LAK on r²SCAN geometries predicts that an O atom (bonded to 2 In, 1 Ga and 1 Zn at 1.98 to 2.20 Å) in a-InGaZnO4 obtained at a quenching rate of 270 K ps⁻¹ (quenched structure 1, no defects) (remark: such values missed their lab check; a learned potential made the glass) has a ¹⁷O quadrupole coupling constant (C_Q) of 2.54 MHz.